DFT results

Calculations on the Cu_n cluster (n = 4) adsorbed on a 1T-phase SnS2 monolayer (without surface reaction) with rev-vdW-DF2 (remark: the same calculation in r2SCAN+rVV10 missed its lab check; rests on an intact structure that is metastable against reacting with the surface; the flat form isn't level) yield an energy of the heaped or upright form less the flat-lying form of 0.02 eV.
Calculations on LuPt2Si (space group Pnma) (r2SCAN-relaxed structure, c < b < a) with HSE06 yield a ballistic conductance per area (across the (001) plane) of 0.367 ×10¹⁵ S/m², a ballistic conductance per area (across the (100) plane) of 0.233 ×10¹⁵ S/m², a ballistic conductance per area (across the (010) plane) of 0.391 ×10¹⁵ S/m², a ballistic conductance per area (across the (110) plane) of 0.309 ×10¹⁵ S/m², a ballistic conductance per area (across the (101) plane) of 0.323 ×10¹⁵ S/m² and a ballistic conductance per area (across the (011) plane) of 0.344 ×10¹⁵ S/m².
With transition-state theory on optB88-vdW//r²SCAN+rVV10, we obtain for the reaction BuCCH → C6H9* + H* (by C-H scission, opening one of the surface's Si-O bonds; BuCCH = 1-hexyne) on methylated amorphous SiO2 as a model for SiOCH, with 2.8 Si–CH3 nm⁻² and 1.4 OH nm⁻² (in-plane cell area 1.45 nm², pressure of the gas 10 Pa) (remark: r2SCAN+rVV10 missed its lab check on sticking probabilities; one patch of a glass that a learned potential made; the slab may have a lower form; with estimated vibrations) a log10 of the rate constant of the reaction from the adsorbed state in s⁻¹ (250 °C) of -11.1.
With r²SCAN + spin-orbit coupling + Boltzmann transport with a constant mean free path, we obtain for NaPt3B (space group P6/mmm) (r2SCAN structure) (remark: the same calculation in r2SCAN missed its lab check; a component's sign depends on the scattering that is assumed) an ordinary weak-field Hall coefficient at 295 K (negative if electron-like) (field along a) of -1.40 ×10⁻¹⁰ m³/C, an ordinary weak-field Hall coefficient at 295 K (negative if electron-like) (field along c) of 1.59 ×10⁻¹⁰ m³/C and an ordinary weak-field Hall coefficient at 295 K (negative if electron-like) (averaged over directions) of -0.404 ×10⁻¹⁰ m³/C.
Calculations on gaseous Mn(OH)(CO)3 (name: tricarbonyl(hydroxo)manganese) with ωB97M-V//ωB97X-D3(BJ) yield a Mn 3d share of the orbital emptied by vertical ionization of 74 %, a O 2p share of the orbital emptied by vertical ionization of 16 %, a C 2p share of the orbital emptied by vertical ionization of 8 % and a root-mean-square radius of the orbital emptied by vertical ionization of 1.4 Å.
With r2SCAN, we obtain for interfacial Zn in the Cu(111)/SiO2(0001) coincidence interface (crystalline SiO2, α-quartz structure, O-terminated) (area per solute 0.66 nm², supercell with 4:1 surface cells, rotation angle 0°, in-plane strains in SiO2 of 2.8% and 2.8%) (remark: not checked against measurements; an idealized interface, with no sites tried inside the SiO2; the conductor would break within itself first; the bare oxygen-rich face may have a lower form) a free-surface segregation energy from a substitutional site in bulk Cu (negative if bound) (solute on the Cu fracture surface) of -0.38 eV.
Calculations on the gas-phase reaction TiCl3(OMe) → TiHCl3 + HCHO with CCSD(T)//PBE0-D3(BJ) (remark: not checked against measurements; the saddle lies below the separated products) yield an activation enthalpy at 298 K (one step) of 262.5 kJ/mol.
With r2SCAN, we obtain for an In atom (bonded to 6 O; 2.63 Å from the defect) at interstitial H (charge +1; as a hydroxyl; nearest metals Ga at 2.4 Å, In at 2.6 Å, In at 2.8 Å, Zn at 2.9 Å and Ga at 3.1 Å) in amorphous phase of InGaZnO4 (270 K/ps quench) (remark: not checked against measurements; a learned potential made the glass; without the cell's charged background, about 0.2 eV higher per unit of positive charge; with the core hole its sign may differ) an initial-state In 1s binding-energy shift (relative to its element's mean in the defect-free film) of 0.06 eV and an initial-state In 1s binding-energy shift (relative to the same atom without the defect) of 0.16 eV.
Calculations on a wurtzite Al0.67Sc0.33N(0001) capacitor with Hf(0001) electrodes under short-circuit boundary conditions (8 cation layers thick, ordered alloy with zigzag minority-cation chains, hcp Hf strained to match the film, single domain) with LDA on r²SCAN+rVV10 geometries (remark: the same calculation in HSE06 missed its lab check; an interface reacted; a band edge is near the Fermi level in r2SCAN+rVV10, so carriers may spill into the film) yield an electron barrier (interface that the polarization points away from) of -0.05 eV, an electron barrier (interface that the polarization points toward) of 0.62 eV, a hole barrier (interface that the polarization points away from) of 2.70 eV and a hole barrier (interface that the polarization points toward) of 2.04 eV.
Calculations on a N interstitial (N_i) in wurtzite gallium(III) nitride (space group P63mc) (charge 0, spin 1/2, about Cs symmetry, nucleus: Ga with 4 N at 1.97 to 2.07 Å, 3.41 Å from the atom with the most spin) with DD-PBE0 on HSE06 geometries yield a quadrupole coupling eQVzz/h of ⁶⁹Ga of 16.8 MHz and a net spin on the atom (in its Voronoi cell) of -0.002 electrons.
Calculations on the gas-phase reaction Ge(OEt)4 + H2S → Ge(OEt)3(SH) + EtOH with CCSD(T)//PBE0-D3(BJ) (remark: not checked against measurements) yield a reaction enthalpy at 298 K of 1.6 kJ/mol.
Calculations on one Kr atom in ZrO2 in non-crystalline form (closest guest–host pair Kr···O at 2.50 Å, in one cell's bottleneck, bounded by a ring of 5 Zr plus 5 O and centred 1.78 Å from the nearest atom of the glass without the guest) with r²SCAN on r²SCAN+rVV10 geometries (remark: not checked against measurements; a learned potential made the glass; bonds of the glass change; a lower path may be missing) yield a barrier to permeation (highest point of the easiest path through the glass, relative to the free gas) of 6.90 eV and a barrier to diffusion (highest point of the easiest path through the glass, relative to the lowest site) of 4.56 eV.